Calculated properties

bare Cu(111) surface, C atom (bonded to O and 3 C) of intact adsorbed tBuOH, surface coverage 1.14 nm⁻² / r2SCAN+rVV10 / bond length C-O: 1.47 Å / shortest bond length C-C: 1.51 Å / longest bond length C-C: 1.52 Å / height above the adsorbate-free surface's top heavy atom: 3.4 Å
the gas-phase dissociative ionization e⁻ + GaCl2(NMe3) → GaCl2 + NMe3⁺ + 2 e⁻ / CCSD(T)//ωB97X-D3(BJ) (remark: not checked against measurements) / thermochemical threshold energy at 0 K: 9.14 eV
gas-phase reaction Hf(CH3O)3(OH) + H2O → Hf(CH3O)2(OH)2 + CH3OH / transition-state theory with Eckart tunneling on r2SCAN-D4//ωB97X-D3(BJ) (remark: the same calculation in ωB97M-V missed its lab check on rates; overstated, as the saddle lies below the reactants) / log10 of the rate constant in cm³ molecule⁻¹ s⁻¹ (100 °C, high-pressure limit): -11.1 / log10 of the rate constant in cm³ molecule⁻¹ s⁻¹ (200 °C, high-pressure limit): -11.6 / log10 of the rate constant in cm³ molecule⁻¹ s⁻¹ (300 °C, high-pressure limit): -11.9 / log10 of the rate constant in cm³ molecule⁻¹ s⁻¹ (400 °C, high-pressure limit): -12.1
corundum (aluminium oxide), Ni interstitial, charge +3, spin 1/2, about Ci symmetry, nucleus: Ni with 6 O at 1.85 to 1.98 Å and 2 Al at 2.27 to 2.28 Å, part of the defect and with the most spin / r2SCAN on HSE06 geometries / net spin on the atom (in its Voronoi cell): 0.785 electrons
Si-Si scission by HF(aq) (Si model cluster: SiH(SiH3)2-SiH3), no further explicit waters, etchant at 1 mol/L, direct path with no adduct / r2SCAN-D4/SMD//B3LYP-D4 (remark: this method missed its lab check; the change with temperature is unreliable) / log10 of the Eyring rate per bond in s⁻¹ (80 °C, 1 mol/L of etchant): -14.1
magnesia (MgO), Cd at the Mg position, neutral charge state / r2SCAN + T-matrix (remark: not checked against measurements) / lowest resonant phonon-scattering frequency (sharp or broad, from the scattering phase shifts): 4.4 THz
ferroelectric Pca2_1 ZrO2(001) film sandwiched between Mo(110) electrodes under short-circuit conditions, 8 cation planes thick, bcc Mo strained to fit the film, abrupt single-domain model, polarization counted from cubic fluorite, with 1 O added for each outermost cation at its top interface, polarized toward the top interface, at the interface that the polarization points away from / r2SCAN+rVV10 (remark: not checked against measurements) / areal density of contacts from the film's O to the electrode's Mo: 18.8 per nm² / shortest length of contacts from the film's O to the electrode's Mo: 2.07 Å / mean length of contacts from the film's O to the electrode's Mo: 2.18 Å / areal density of contacts from the film's Zr to the electrode's Mo: 26.3 per nm² / shortest length of contacts from the film's Zr to the electrode's Mo: 2.92 Å / mean length of contacts from the film's Zr to the electrode's Mo: 3.42 Å
germanium (Ge), N on a lattice site adjacent to In on a lattice site, at the measured lattice, charge -1, spin 1/2, about C3v symmetry, nucleus: Ge with 4 Ge at 2.45 to 2.48 Å, 4.21 Å from the atom with the most spin, mean of 6 alike / HSE (remark: the cell is far too small for this state; sensitive to the k-mesh; rough, as it's sensitive to the k-mesh; the isotropic part lacks core polarization) / principal ⁷³Ge hyperfine value (smallest in size): -21.6 MHz / principal ⁷³Ge hyperfine value (middle in size): -22.0 MHz / principal ⁷³Ge hyperfine value (largest in size): -23.7 MHz
Si2Cl6 on Si-precovered (13.4 nm⁻²) Ni-terminated δ-Ni2Si(100), b<a<c, surface cell area 1.05 nm² / optB88-vdW//rev-vdW-DF2 (remark: the same calculation in rev-vdW-DF2 missed its lab check on clean surfaces) / adsorption energy (negative if bound): -0.76 eV
Zr(CH3)Cl3* + H* → ZrCl3* + CH4* on Al-terminated D0₂₃-ZrAl3(110) / RPBE//rev-vdW-DF2 (remark: this method puts whole depositions too far uphill) / reaction energy (each species adsorbed separately): -0.03 eV
monoclinic hafnium dioxide (space group P2_1/c), S at the O position, charge -1, at a 3-fold site of O, C1 symmetry, atom: the defect's S, with 3 Hf and 5 O as neighbours / r²SCAN / on-site force constant (stiffest axis, with all other atoms held): 31.3 eV/Å² / on-site force constant (middle axis, with all other atoms held): 12.5 eV/Å² / on-site force constant (softest axis, with all other atoms held): 5.65 eV/Å²
reaction Al(CH3)* → Al* + CH3* on Al/Rh-terminated RhAl(110) precovered with 4.0 Cl per nm², surface cell area 1.01 nm² / r2SCAN+rVV10//rev-vdW-DF2 (remark: the same calculation in rev-vdW-DF2 missed its lab check on clean surfaces' barriers; the layer rearranges into a higher form than its reference, and a lower one may exist; an adsorbed state may be short-lived; the barrier may be too high, as the path starts above the reactants' lowest state) / reverse activation barrier from the separately adsorbed products: 0.30 eV
wurtzite Al0.67Sc0.33N containing 16.7 at.% yttrium relative to total cations, (0001) film, εxx = εyy = -1%, single SQS cell (Al24Sc16Y8N48), lowest unconstrained switching pathway found, 48 f.u. switched / GGA-PBEsol (remark: not checked against measurements) / switching barrier: 47.4 meV per formula unit
perovskite SrHfO3 with 2 In for Hf and 1 O vacancy in 8 formula units, lowest arrangement found, stress-free, space group Pm / DD-PBE0 on r2SCAN+rVV10 geometries (remark: not checked against measurements) / calculated band gap: 4.28 eV
a-In-Ga-O (cation ratio In:Ga = 2:1), In atom (bonded to 6 O at 2.02 to 2.57 Å), sample 5, generated by quenching, no defect introduced / HSE06 on r2SCAN geometries (remark: such values missed their lab check, which had only other elements; a learned potential made the glass) / quadrupole coupling C_Q of ¹¹⁵In: -334 MHz
vacant O site in amorphous In–Ga–Zn oxide (In:Ga:Zn = 1:2:1), N = 171 atoms, sample 3 / HISS + transition-state theory with r2SCAN prefactors (remark: a learned potential made the glass; not checked against measurements; corrected for the glass's own relaxation) / log10 of the defect's diffusivity in cm²/s (at 100 °C, Fermi level at the conduction band minimum, with trapping at charge 0): -30.0 / log10 of the defect's diffusivity in cm²/s (at 200 °C, Fermi level at the conduction band minimum, with trapping at charge 0): -24.2 / log10 of the defect's diffusivity in cm²/s (at 300 °C, Fermi level at the conduction band minimum, with trapping at charge 0): -20.5 / log10 of the defect's diffusivity in cm²/s (at 400 °C, Fermi level at the conduction band minimum, with trapping at charge 0): -17.9
amorphous mixed oxide of indium, gallium and zinc in the atomic proportions 10:1:1, In atom (bonded to 5 O at 2.09 to 2.24 Å), sample 6, generated by quenching, no defect introduced / HSE06 on r2SCAN geometries (remark: such values missed their lab check, which had only other elements; a learned potential made the glass) / quadrupole coupling C_Q of ¹¹⁵In: 354 MHz
amorphous In-Zn oxide (In:Zn = 2:1), O atom (neighbours In at 2.09 Å (which has 5 O), In at 2.15 Å (6 O), In at 2.18 Å (5 O), In at 2.31 Å (6 O); 2.48 Å from the defect) at an O vacancy (charge +2; the missing O was bonded to 4 In; nearest metals In at 2.1 Å, In at 2.3 Å, In at 2.5 Å, In at 2.6 Å and In at 3.3 Å), 1 eV broadening, energy scale calibrated to ZnO's measured peak / LAK with a full core hole on r2SCAN geometries (remark: such values missed their lab check; a learned potential made the glass) / onset of the O K-edge absorption (where the cross-section reaches 0.25 Mb): 531.24 eV / centroid of the O K-edge absorption (over 528 to 548 eV): 538.12 eV / peak energy of the O K-edge absorption (1st of 3 peaks): 533.3 eV / peak energy of the O K-edge absorption (2nd of 3 peaks): 537.2 eV / peak energy of the O K-edge absorption (3rd of 3 peaks): 539.7 eV
amorphous In-Ga-Zn oxide (In:Ga:Zn = 5:1:3), Zn atom (bonded to 4 O at 1.90 to 2.26 Å), defect-free, quenched sample 5 / HSE06 on r2SCAN geometries (remark: such values missed their lab check; a learned potential made the glass) / quadrupole coupling C_Q of ⁶⁷Zn: 37.9 MHz
•N≡Ga3 dangling bond with an added F, near the interface of SiO2 on polar-face GaN, at a depth of 1.1 Å in GaN, measured from interface 2 between its N face (000-1) and SiO2 / r²SCAN (remark: one site in one model; the site was built around H, so may be tight; a lower structure may be missing; not checked against measurements) / passivation reaction energy (negative if exothermic) exchanging atoms with F2 molecules (Fermi level at mid-gap of GaN): -1.38 eV / passivation reaction energy (negative if exothermic) from HF, releasing 1/2 H2 (Fermi level at mid-gap of GaN): 1.44 eV
Langmuir–Hinshelwood reaction between HfBr2* and H* giving HfBr* and HBr* on Si-terminated HfSi(210) (axis convention b < c < a) / rev-vdW-DF2 (remark: the saddle is mainly another motion than the bond's breaking) / Hf-Br distance in the transition state (breaking bond): 3.90 Å / Br-H distance in the transition state (forming bond): 1.50 Å / magnitude of the transition state's imaginary frequency (rigid slab): 302 cm-1 / net Bader charge on the adsorbate in the transition state: 0.29 e / zero-point correction to the forward barrier: -0.05 eV
3C-carborundum (space group F-43m), Si interstitial, 3C polytype, charge +2, spin 1, about C3v symmetry, nucleus: C with 5 Si at 1.83 to 2.01 Å, 1.83 Å from the atom with the most spin, mean of 3 alike / r2SCAN on HSE06 geometries (remark: the ground state is unsure; the cell is far too small for this state) / net spin on the atom (in its Voronoi cell): 0.017 electrons
niobium disilicide (NbSi2) (space group P6_222), Co diffusion via vacancies, substituting for Si, as a complex with a vacant Si site / RPBE on r2SCAN geometries (remark: not checked against measurements) / solute-vacancy binding energy (positive if they attract): 0.26 eV
FSG dielectric (SiOF) with [F] = 7 at.% (Si36F8O68), reaction Si-O + HBr → Si-Br + H-O of one molecule with one Si-O bond, at one 1.59 Å bond picked as typical, with the attacked Si bonded to 1 F and 3 O, and the leaving O to 2 Si at an angle of 153° to the bond / rev-vdW-DF2 on r2SCAN+rVV10 geometries (remark: not checked against measurements; the glass is a bond-switching model) / energy of the molecule beside the bond before it reacts (relative to the free gas and the empty glass): -0.18 eV
Al(CH3)3 on Al-terminated RuAl(100) with 1.9 preadsorbed PF3 per nm², surface cell area 1.07 nm² / rev-vdW-DF2 (remark: this method missed its lab check on clean surfaces; an adsorbed state may be short-lived) / adsorption energy (negative if bound): -1.74 eV / change in adsorption energy from the clean surface (positive if weaker): -0.25 eV
hydrogen interstitial (H_i) in a-In-Ga-Zn-O with In:Ga:Zn = 1:3:6, N = 154 atoms, sample 7 / HSE06 (relaxed in HSE06) + transition-state theory with r2SCAN prefactors (remark: a learned potential made the glass; the activation energy is too high, to judge by measurements) / log10 of the defect's diffusivity in cm²/s (charge +1, at 100 °C): -15.7 / log10 of the defect's diffusivity in cm²/s (charge +1, at 200 °C): -12.6 / log10 of the defect's diffusivity in cm²/s (charge +1, at 300 °C): -10.6 / log10 of the defect's diffusivity in cm²/s (charge +1, at 400 °C): -9.3
α-AlF3(11-20) surface, ligand transfer F* + SiCl4 → Cl* + SiFCl3, which hands Cl to a top Al atom (originally bonded to 5 F), 1.39 nm² surface cell / RPBE//r2SCAN+rVV10 (remark: r2SCAN+rVV10 missed its lab check on barriers; a more strongly bound state lies off this path) / overall barrier (largest rise from any state to a later one, desorption included): 1.07 eV
V_O + 2H defect close to the Si4O5N2/Si(001) interface, at a depth of 1.5 Å in amorphous Si4O5N2 from interface 1 / HISS (remark: one site in one model; one charge is only metastable; its depth differs with its charge; the same calculation in HSE06 missed its lab check) / transition level above valence band of Si (+1/0): -1.33 eV
B–O bond cleavage in B(OH)F-OSi(OH)3 (a borosilicate glass cluster model) by H2PO4⁻ in aqueous solution, associative pathway, 3 additional explicit waters, etchant concentration 1 mol/L / PBE0-D3(BJ)/SMD//B3LYP-D4 (remark: this method missed its lab check) / Gibbs energy barrier at 25 °C (largest rise from the reactants or any minimum reached first): 42.1 kJ/mol / log10 of the Eyring rate per bond in s⁻¹ (25 °C, 1 mol/L of etchant): 5.4
gas-phase reaction SiClI2CH3 + HI → SiClI3 + CH4 / CCSD(T)//ωB97X-D3(BJ) (remark: the same calculation in ωB97M-V missed its lab check on activation energies; its basis overbinds saddles with such heavy atoms, so the barrier is probably too low) / activation enthalpy at 298 K (from separated reactants, singlet path): 215.8 kJ/mol
Zn4SeS3 (space group P-43m), Ni on Zn's site, an ordered alloy / DD-RSH-CAM (remark: less sure for a partly filled d or f shell; a charge may not be stable; this method missed its lab check) / transition level above valence band (0/-1): 3.69 eV / transition level below conduction band (0/-1): 0.01 eV
monoclinic ZrO2 (space group P21/c), C on O's site next to La on Zr's site, charge +3, at a 3-fold site of O, C1 symmetry, local vibrational mode: the highest of 3 / r²SCAN (remark: its lab check passed, but had no case like this; the structure may be metastable in r2SCAN) / harmonic wavenumber: 1289 cm-1 / harmonic wavenumber (¹³C in place of ¹²C at the defect's C): 1259 cm-1